* amorphous InGaZnO₄ quenched at 3 K/ps, Ga atom (bonded to 4 O; to 5 O without the defect; 2.53 Å from the defect) at an O vacancy (charge +2; the missing O was bonded to 1 In, 2 Ga and 1 Zn; nearest metals In at 2.2 Å, Zn at 2.4 Å, Ga at 2.5 Å, Ga at 2.8 Å and In at 3.1 Å): HSE06 on r2SCAN geometries (remark: such values missed their lab check; a learned potential made the glass) quadrupole coupling C_Q of ⁷¹Ga 18.7 MHz